PBEsol ΔSCF on HSE06 geometries gives a Si atom (bonded to 3 O at 1.64 Å and 1 Si at 2.41 Å; 1.4 Å from the defect's centre; 2.6 Å into the amorphous SiO2 from the interface at the Si face (0001) of 4H-SiC) at an O vacancy (charge +2; 2.7 Å into the amorphous SiO2 from the interface at the Si face (0001) of 4H-SiC) in a stack of SiO2 on the polar faces of 4H-SiC (remark: atoms' shifts narrowly missed their lab check; one small model of the interface; the frozen core made Si's shifts 12% too large in test molecules; not converged with the cell's size) a defect-induced shift in the Si 2p binding energy of the same atom of -0.20 eV and a Si 2p core-level shift in the initial-state approximation, with respect to the same atom in the absence of the defect of 0.23 eV.